DFT (r2SCAN) predicts that InGeSiAs [I212121] has a volume of 24.5 Å³/atom.

HSE06+D3 predicts that BiSbSeS2 [Pnma] has a calculated band gap of 1.45 eV.